| Formula | Space group | Case | Functional | Remark | Result |
|---|---|---|---|---|---|
| bare amorphous HfO2 | - | surface O atom (bonded to H and 2 Hf; donating an H bond to O; 0.2 Å above the adsorbate-free surface's top heavy atom) beside reacted acetylacetone (enol) (split into C5H7O2 (on Hf) and H (on O)), coverage 0.84 per nm² | r²SCAN+rVV10 | one small patch, and a learned potential made the glass; other products may be lower | bond length O-H 0.97 Å; shortest bond length O-Hf 2.13 Å; longest bond length O-Hf 2.18 Å; hydrogen-bond length from H to its acceptor (donated to O) 1.85 Å |
| amorphous ternary oxide containing indium and gallium in a mole ratio of 3 to 1 | - | O atom (bonded to 1 In and 2 Ga; to 2 Ga without the defect; 2.45 Å from the defect) at interstitial H (charge -1; as H on metal; nearest metals Ga at 1.7 Å, In at 2.3 Å, Ga at 2.9 Å, Ga at 3.2 Å and In at 3.3 Å) | r2SCAN meta-GGA | such values missed their lab check; a learned potential made the glass; usually not the lowest form at this charge | quadrupole coupling C_Q of ¹⁷O -3.27 MHz; field-gradient asymmetry η 0.80 |
| amorphous ternary oxide containing indium and zinc in a mole ratio of 1 to 2 | - | O atom (bonded to 4 Zn; 3.60 Å from the defect) at interstitial H (charge -1; as a hydroxyl; nearest metals In at 2.4 Å, Zn at 2.5 Å, Zn at 2.5 Å, In at 2.6 Å and Zn at 3.4 Å) | r2SCAN meta-GGA | not checked against measurements; a learned potential made the glass; it may ionize in a larger cell; metals trap two of the electrons, and in HSE06 such forms are almost never as stable as charge +1; without the cell's charged background, about 0.2 eV higher per unit of positive charge; with the core hole its sign may differ | initial-state O 1s binding-energy shift (relative to its element's mean in the defect-free film) 0.36 eV; initial-state O 1s binding-energy shift (relative to the same atom without the defect) -0.03 eV |
| beta-Si3N4 | - | Rh_Si, charge +1, no free-carrier scattering, 1e20 defects/cm³, averaged over directions | HSE06 (partly with r²SCAN force constants) + T-matrix and Boltzmann transport | the same calculation in r2SCAN missed its lab check on dopants that give free carriers; the defect's scattering is probably a little low; may not be converged in the phonon mesh; this method makes the pure crystal's conductivity far too high | lattice thermal conductivity at 300 K (with only the defect's force-constant change) 87.8 W/(m K) |
| an extra Ge atom in amorphous Si2N2O | - | charge 0, mean over cells | HSE06 on r²SCAN geometries | not checked against measurements; a learned potential made the glass; a lower path may be missing; the guest binds to a flaw of the glass in some cells | barrier to migrate 10 Å from its lowest site 3.51 eV |
| the aqueous cleavage of the B-O bond of B(OH)F-OSi(OH)3 (a cluster model of borosilicate glass) by water (helped by H3PO4) | - | 3 further explicit waters, etchant at 1 mol/L, associative path | PBE0-D3(BJ)/SMD//B3LYP-D4 | this method missed its lab check; rough, as its top isn't a saddle | Gibbs energy barrier at 25 °C (largest rise from the reactants or any minimum reached first, even off the path) 48.7 kJ/mol; log10 of the Eyring rate per bond in s⁻¹ (25 °C, 1 mol/L of etchant) 4.3 |
| wurtzite BeO | #186 | W_Be | r2SCAN meta-GGA | - | distance from the W atom to its nearest neighbour, O (charge 0) 1.98 Å; displacement of the W atom from the lattice site (charge 0) 0.41 Å; distance from the W atom to its nearest neighbour, O (charge -1) 1.98 Å; displacement of the W atom from the lattice site (charge -1) 0.55 Å; distance from the W atom to its nearest neighbour, O (charge -2) 1.85 Å; displacement of the W atom from the lattice site (charge -2) 0.51 Å |
| Al,H-codoped monoclinic Hf0.5Zr0.5O2 (P21/c) with Al on 3.12% of cation sites and H on 1.56% of anion sites | - | stress-free, one quasi-random Zr16Hf15AlO63H cell | HSE06 hybrid DFT | not checked against measurements | shortest edge of the pseudocubic cell 5.134 Å; middle edge of the pseudocubic cell 5.170 Å; longest edge of the pseudocubic cell 5.318 Å |
| amorphous ternary oxide containing indium and zinc in a mole ratio of 2 to 1 | - | In atom (bonded to 6 O at 2.14 to 2.27 Å), defect-free, quenched sample 6 | r2SCAN meta-GGA | such values missed their lab check, which had only other elements; a learned potential made the glass | quadrupole coupling C_Q of ¹¹⁵In -130 MHz; field-gradient asymmetry η 0.29 |
| amorphous In-Ga-Zn-O (In:Ga:Zn = 3:1:2) | - | Zn atom (bonded to 4 O; 2.84 Å from the defect) at interstitial H (charge +1; as a hydroxyl; nearest metals Zn at 2.3 Å, Zn at 2.5 Å, Zn at 2.8 Å, Ga at 3.1 Å and Zn at 3.1 Å) | r2SCAN meta-GGA | not checked against measurements; a learned potential made the glass; without the cell's charged background, about 0.2 eV higher per unit of positive charge; with the core hole its sign may differ | initial-state Zn 1s binding-energy shift (relative to its element's mean in the defect-free film) 0.02 eV; initial-state Zn 1s binding-energy shift (relative to the same atom without the defect) 0.10 eV |
| amorphous ternary oxide containing gallium and zinc in a mole ratio of 5 to 1 | - | Zn atom (neighbours O at 1.91, 1.95, 1.99 and 2.03 Å; nearest metal Ga at 2.83 Å; 2.49 Å from the defect) at an O vacancy (charge +2; the missing O was bonded to 2 Ga and 1 Zn; nearest metals Ga at 2.0 Å, Ga at 2.1 Å, Zn at 2.5 Å, Ga at 3.6 Å and Zn at 3.7 Å) | r2SCAN meta-GGA | such values missed their lab check; a learned potential made the glass | quadrupole coupling C_Q of ⁶⁷Zn 17.4 MHz; field-gradient asymmetry η 0.45 |
| hydrogen-terminated silicon (100)-(2×1) with singly capped dimer atoms and 5.1 × 10¹⁴ cm⁻² of iodine in place of hydrogen | - | recoil ejection of SiI from the surface, kick along the outward normal to the group SiI as a whole, which has 3 Si-Si bonds to the surface and whose Si lies 2.35 Å below the highest atom, 1.18 nm² cell at 0 K, one trajectory after a recoil of 28.13 eV | r²SCAN molecular dynamics | - | gain in potential energy (at 66.31 fs) 7.65 eV; gain in potential energy (at 76.52 fs) 8.29 eV; gain in potential energy (at 127.59 fs) 9.11 eV; gain in potential energy (at 142.76 fs) 9.12 eV |
| amorphous ternary oxide containing gallium and zinc in a mole ratio of 1 to 1 | - | O atom (bonded to 1 Ga and 3 Zn; 3.36 Å from the defect) at an O vacancy holding two H (charge +2; as one H on metal and a hydroxyl; the missing O was bonded to 1 Ga and 2 Zn; nearest metals Ga at 1.7 Å, Zn at 2.1 Å, Zn at 2.1 Å, Zn at 2.9 Å and Zn at 3.8 Å) | r2SCAN meta-GGA | not checked against measurements; a learned potential made the glass; without the cell's charged background, about 0.2 eV higher per unit of positive charge; with the core hole its sign may differ | initial-state O 1s binding-energy shift (relative to its element's mean in the defect-free film) 0.54 eV; initial-state O 1s binding-energy shift (relative to the same atom without the defect) 0.39 eV |
| clean Al(111) + 3.6 Cl/nm² | - | recoil ejection of AlCl from the surface, kick along the outward normal to the group fragment of 1 Al and 1 Cl as a whole with ligands that it shared with its neighbours, which has 8 Al-Al and 1 Cl-Al bonds to the surface and whose Al lies 3.55 Å below the highest atom, 0.83 nm² cell at 0 K, one trajectory after a recoil of 4.001 eV | r²SCAN molecular dynamics | - | magnetic moment within the fragment of 1 Al and 1 Cl's atomic spheres (at 15.56 fs) 0.00 μB; magnetic moment within the fragment of 1 Al and 1 Cl's atomic spheres (at 31.5 fs) 0.00 μB; magnetic moment within the fragment of 1 Al and 1 Cl's atomic spheres (at 47.99 fs) 0.00 μB; magnetic moment within the fragment of 1 Al and 1 Cl's atomic spheres (at 69.96 fs) 0.00 μB; magnetic moment within the fragment of 1 Al and 1 Cl's atomic spheres (at 93.29 fs) 0.00 μB; magnetic moment within the fragment of 1 Al and 1 Cl's atomic spheres (at 124.46 fs) 0.00 μB |
| ZnInGaO4 | R3m | Sb on Zn's site, ordered model, charge +2, 1 unpaired electron, no free-carrier scattering, 1e20 defects/cm³ | r²SCAN + T-matrix and Boltzmann transport | this method missed its lab check on dopants that give free carriers; leaves out scattering by the defect's spin or reorientation; the real, disordered material conducts heat much less well | mean phonon-defect scattering rate from the mass change alone (0.5 THz) 0.0041 ns⁻¹; mean phonon-defect scattering rate from the mass change alone (1 THz) 0.080 ns⁻¹; mean phonon-defect scattering rate from the mass change alone (1.5 THz) 0.60 ns⁻¹; mean phonon-defect scattering rate from the mass change alone (2 THz) 3.5 ns⁻¹; mean phonon-defect scattering rate from the mass change alone (3 THz) 29 ns⁻¹; mean phonon-defect scattering rate from the mass change alone (4 THz) 37 ns⁻¹ |
| aqueous [MoO(C3H2O4)(OH)(H2O)2] | - | octahedral, doublet, ligand bound by 2 carboxyl O; ligand, in any protonation state: malonate | ωB97M-V/SMD//B3LYP-D4 with 12 explicit outer waters | - | total intrinsic atomic orbital charge on the outer waters 0.14 e |
| substitutional Mg on an Al site near the amorphous Al2O3/amorphous InGa3Zn2O8 interface | - | 0.0 Å into the amorphous InGa3Zn2O8 from interface 1, at a site bonded to 5 O | HISS | one site in one model; a metastable level in HSE06; involves a charge at which the stack's own anions bond to each other; the same calculation in HSE06 missed its lab check | transition level above valence band of amorphous InGa3Zn2O8 (+1/0) 1.75 eV |
| gallium on the arsenic site near the interface of Al2O3 on cation-terminated In0.5Ga0.5As(001) | - | 4.7 Å into the In0.5Ga0.5As from interface 2, the lower cation-terminated (001) face of In0.5Ga0.5As against Al2O3, at a site bonded to 2 Ga + 2 In, Fermi level at the VBM of In0.5Ga0.5As, against α-Ga and grey As | HISS | one site in one model; not converged with the cell's size; a hybrid's energy for a metal is a doubtful reference; not checked against measurements | formation energy (charge +2) 2.47 eV; formation energy (charge 0) 2.40 eV |
| BiSbTe3 | #10 | Pd_Bi, an ordered alloy | DD-RSH-CAM | this method missed its lab check | highest stable charge 0.00 e |
| pristine hexagonal La2O3(0001) | - | surface O atom (bonded to 3 La, and to Si of the adsorbate; 0.4 Å above the adsorbate-free surface's top heavy atom) beside reacted SiMe3Cl (split into C3H9Si (on O) and Cl (on La)), coverage 0.83 per nm² | r²SCAN ΔSCF on r²SCAN+rVV10 geometries | its lab check passed, but had no case like this; the substrate's O line converged slowly; other products may be lower; a little less sure, as it converged slowly | core-level O 1s binding-energy shift (relative to the substrate's own line) 2.09 eV; final-state (screening) part of the O 1s shift (relative to the substrate's own line) 0.85 eV |
| monolayer PtS2 on a polar monolayer of α-In2Se3-type Al2Te3 | - | 2×2 on √3×√3 cells, rotated by 30°, the polar layer strained to fit, the polar layer's dipole towards PtS2, which lies on its fourfold side | rev-vdW-DF2 with spin-orbit coupling | not checked against measurements; rough, as the gap is nearly or fully closed | valence band maximum relative to the vacuum above (at Γ in the supercell's folded zone) -4.803 eV; share of the valence band maximum on layer 1 from the bottom 100 %; share of the valence band maximum on layer 2 from the bottom 0.00 %; conduction band minimum relative to the vacuum above (at 0.92 of the way from Γ to M in the supercell's folded zone) -4.797 eV; share of the conduction band minimum on layer 1 from the bottom 3 %; share of the conduction band minimum on layer 2 from the bottom 97 % |
| rutile-structured TiO2 with Ti-site co-substitution of 4 Zn and 8 Ta per 12-f.u. supercell | - | lowest arrangement found, stress-free, space group P42/mnm | DFT (PBEsol) | not checked against measurements | lowest zone-center optical phonon (36-atom cell, no LO-TO splitting) 34 cm-1; highest zone-center optical phonon (36-atom cell, no LO-TO splitting) 878 cm-1 |
| (OH + H)/Ge(100)-(2×1) with one pair on every dimer and all pairs oriented alike along the row | - | band of the antisymmetric Hf-N stretch of N bonded to two C and Hf (mixed with the N-C stretch of CH2 bonded to C and N; rock of CH3 bonded to N; one mode per cell) at the reacting site after the step O-H* + Hf(NEtMe)4 → O-Hf(NEtMe)3* + HNEtMe, 1.3 nm² cell | DFT (PBEsol) | the product may have lower forms | harmonic wavenumber 497 cm-1 |
| α-Ga2O3:Nb (R-3c) with Nb_Ga on 3.12% of Ga sites, 1.3×10²¹ cm⁻³ | - | periodic array of neutral dopants, at the undoped r2SCAN lattice, no spin-orbit coupling | LAK on r²SCAN geometries | not checked against measurements | mean energy of the second-lowest minority-spin Nb d level in the conduction band (above the valence band edge) 6.57 eV; bottom of the second-lowest minority-spin Nb d level in the conduction band (above the valence band edge) 6.49 eV; top of the second-lowest minority-spin Nb d level in the conduction band (above the valence band edge) 6.61 eV; filling of the second-lowest minority-spin Nb d level in the conduction band 0.0 %; share on Nb of the second-lowest minority-spin Nb d level in the conduction band 68 % |
| hydroxylated α-Al2O3(0001), with 15.3 bridging OH per nm² | - | reaction O-H* + Al(acac)3 → O-Al(acac)2* + Hacac (first ligand exchange), 1.37 nm² cell | HSE06-D3(BJ)//r²SCAN+rVV10 | r2SCAN+rVV10 missed its lab check on barriers; a higher saddle may lie on the way; other bonds change too | overall barrier (largest rise from any state to a later one, desorption included) 1.40 eV |
| formation of cyclo[C(CH2CH3)(O)CHCCHCH]* and H* from cyclo[C(CH2CH3)(O)CHCHCHCH]* on the Ir(100) facet | - | - | r²SCAN+rVV10//rev-vdW-DF2 | the same calculation in rev-vdW-DF2 missed its lab check | activation barrier from the adsorbed reactant 0.88 eV |
| gas-phase silyl group transfer between Ti(CH3)Cl3 and Si2Cl6 producing Ti(SiCl3)(CH3)Cl2 and SiCl4 | - | - | CCSD(T)//ωB97X-D3(BJ) | not checked against measurements | reaction enthalpy at 298 K 89.4 kJ/mol |
| SiF3-Ge(SiH3)3 cluster model of SiGe at the second transition state of silicon–germanium bond scission by HF2⁻ in aqueous medium | - | 3 further explicit waters, etchant at 1 mol/L, associative path; at this point: Si-F forms and H transfer | ωB97M-V/SMD//B3LYP-D4 | - | Si-Ge Wiberg bond order (bond to the leaving group) 0.80; intrinsic atomic orbital charge on the central Si 1.75 e; intrinsic atomic orbital charge on the leaving Ge -0.36 e; Si-F Wiberg bond order (forming bond) 0.13 |
| Si3N4 on the polar faces of Al0.25Ga0.75N | - | Al atom (bonded to 4 N at 1.89 to 1.91 Å; 3.3 Å from the defect's centre; 3.3 Å into the Al0.25Ga0.75N from the interface at the metal face (0001) of Al0.25Ga0.75N) at interstitial H (charge +1; 1.4 Å into the Al0.25Ga0.75N from the interface at the metal face (0001) of Al0.25Ga0.75N) in a stack | HSE06 hybrid DFT | one small model of the interface | intrinsic-atomic-orbital (IAO) charge of Al (ground state) 1.09 e |
| ZrO2 (T phase, P42/nmc symmetry) | - | clamped to the polar phase's (101) plane at 0% biaxial strain, in its own lowest orientation | r²SCAN+rVV10 | this method missed its lab check | energy relative to the polar Pca21 film 28.1 meV per formula unit |
| pristine cobalt (0001) substrate | - | N atom (bonded to N, and to Co of the surface) of intact adsorbed N2, coverage 1.19 per nm² | r²SCAN on r²SCAN+rVV10 geometries | - | Bader charge of N (ground state) -0.55 e; Bader charge of N (with the core hole, counting its charge) -0.88 e; adsorbate's gain of Bader electrons with the core hole (which overstates the charge transfer) 0.96 |
| amorphous In-Ga-Zn-O (In:Ga:Zn = 1:3:6) | - | O atom (bonded to 1 Ga and 2 Zn; 2.69 Å from the defect) at an O vacancy with one H 4.0 Å away (charge -1; as H on metal; the missing O was bonded to 2 Ga and 2 Zn; the metals nearest to the vacant site are Ga at 1.3 Å, Zn at 1.8 Å, Zn at 2.0 Å, Zn at 3.1 Å and Ga at 3.6 Å) | r2SCAN meta-GGA | such values missed their lab check; a learned potential made the glass; metals trap two of the electrons, and in HSE06 such forms are almost never as stable as charge +1; includes a lasting rearrangement of the glass | quadrupole coupling C_Q of ¹⁷O 5.59 MHz; field-gradient asymmetry η 0.48 |